crystal & symmetry & case & functional & remark & result \\
\hline
alpha-cristobalite silicon(IV) oxide & P4$_1$2$_1$2, tetragonal & shear strain of +4.5% between the [001] and [110] directions & Tersoff (force field) & - & total energy per atom referenced to zero strain 4.355 meV/atom; shear stress σ$_s$ 2.026 GPa \\
Al$_3$In$_2$Sc$_2$N$_7$ & Cm, monoclinic & [010] axis strained by -2.4%, remaining dimensions unchanged & CHGNet 0.3.0+D3(BJ) (machine-learned potential) & - & total energy per atom referenced to zero strain 5.877 meV/atom; uniaxial tensile stress (negative in compression) -8.232 GPa \\
Ir3Ge7-type trimolybdenum heptaantimonide & - & +1% [001] uniaxial strain & PET-OMat-S (machine-learned potential) & - & total energy per atom referenced to zero strain 0.914 meV/atom; uniaxial tensile stress (negative in compression) 1.247 GPa \\
chalcopyrite zinc tin diarsenide & I$\bar{4}$2d, tetragonal & (001) in-plane biaxial strain of -0.75% & DFT-PBEsol & - & total energy per atom referenced to zero strain 0.859 meV/atom; mean biaxial stress (tension positive) -0.682 GPa \\
C$_4$H$_8$N$_{10}$O$_8$ & P$\bar{1}$, triclinic & +3% biaxial strain in (001), no Poisson relaxation & r²SCAN+D3(BJ) & - & total energy per atom referenced to zero strain 2.529 meV/atom; mean biaxial stress (tension positive) 1.293 GPa \\
FeSc$_2$Mg & P4/mmm, tetragonal & (001) in-plane biaxial strain of +2% & hybrid DFT (HSE06) & doubtful & total energy per atom referenced to zero strain 7.179 meV/atom \\
NbAs & I41md & -1.5% uniaxial strain along [110] & hybrid DFT (HSE06) & - & total energy per atom referenced to zero strain 4.570 meV/atom; uniaxial tensile stress (negative in compression) -5.631 GPa \\
ZnPd$_3$Y$_2$Si$_4$ & P$\bar{4}$m2, tetragonal & (001) in-plane biaxial strain of +1% & PET-OMAD-S (machine-learned potential) & - & total energy per atom referenced to zero strain 0.839 meV/atom; mean biaxial stress (tension positive) 0.840 GPa \\
Ni$_5$Fe$_2$Cr & I4/mmm, tetragonal & (001) in-plane biaxial strain of -2% & SevenNet-0 (machine-learned potential) & - & total energy per atom referenced to zero strain 4.758 meV/atom; mean biaxial stress (tension positive) -3.651 GPa \\
Sb$_4$S$_3$Se$_2$Te & P3m1, trigonal & +1.5% [1$\bar{1}$00] uniaxial strain & rev-vdW-DF2 & - & total energy per atom referenced to zero strain 1.182 meV/atom; uniaxial tensile stress (negative in compression) 0.934 GPa \\
Bi$_2$S$_3$ (bismuth trisulfide) & P31c, trigonal & (0001) in-plane biaxial strain of -0.8% & PET-OMAD-S (machine-learned potential) & - & total energy per atom referenced to zero strain 0.625 meV/atom; mean biaxial stress (tension positive) -0.511 GPa \\
ZnMgSSe & Pm, monoclinic & (001) in-plane biaxial strain of +1.6% & DFT (LDA) & - & total energy per atom referenced to zero strain 3.919 meV/atom; mean biaxial stress (tension positive) 1.852 GPa \\
SnPbAl$_2$Rb$_2$ & P4mm, tetragonal & shear strain of +6.75% between the [110] and [001] directions & vdW-DF-C09 & - & total energy per atom referenced to zero strain 4.095 meV/atom; shear stress σ$_s$ 0.615 GPa \\
MnVBaP$_2$ & I$\bar{4}$m2, tetragonal & (001) in-plane biaxial strain of -2.25% & SevenNet-l3i5 (machine-learned potential) & - & total energy per atom referenced to zero strain 6.935 meV/atom; mean biaxial stress (tension positive) -2.665 GPa \\
SrCu2O2 & I41/amd & +1.5% biaxial strain in the (110) plane & rigid-ion Morse (force field) & doubtful: it relaxed to a cell whose proportions differ from the given one's by over 8% & total energy per atom referenced to zero strain 2.417 meV/atom; mean biaxial stress (tension positive) 1.860 GPa \\
NiCo$_2$Nb$_3$Si$_3$ & P3m1, trigonal & -1% [0001] uniaxial strain & SevenNet-l3i5 (machine-learned potential) & - & total energy per atom referenced to zero strain 0.260 meV/atom; uniaxial tensile stress (negative in compression) -0.521 GPa \\